DFT results

formula; system; method; remark; thin-film resistivity at 295 K and 5 nm thickness [micro-ohm cm]; thin-film resistivity at 295 K and 10 nm thickness [micro-ohm cm]; thin-film resistivity at 295 K and 20 nm thickness [micro-ohm cm]
L10 TiAl; (100) single crystal, in-plane transport perpendicular to [010], fully diffuse surface scattering (p = 0); r²SCAN + a Boltzmann size-effect model; "not checked against measurements; its bulk resistivity comes from a calculation that missed its lab check"; 34.3; 29.2; 26.5
CsCl-type LuPd; (110)-oriented single crystal, current direction [001], completely diffuse boundary scattering at the surfaces; r²SCAN + a Boltzmann size-effect model; "not checked against measurements; its bulk resistivity comes from a calculation that missed its lab check"; 13.2; 10.6; 9.16